fluorinated m-HfO2(001), 7.6 F nm⁻² in bridging sites, recoil ejection of F from the surface, highest-lying F (2 F-Hf bonds to the surface) kicked 50° from the outward normal at a random open azimuth, 1.06 nm² in-plane cell, 0 K
functional: r2SCAN molecular dynamics
remark: not checked against measurements
outward kinetic energy left to the F once it has escaped (estimated after a recoil of 13.85 eV): 0.09 eV
outward kinetic energy left to the F once it has escaped (estimated after a recoil of 14.82 eV): 0.59 eV
outward kinetic energy left to the F once it has escaped (estimated after a recoil of 16.44 eV): 1.32 eV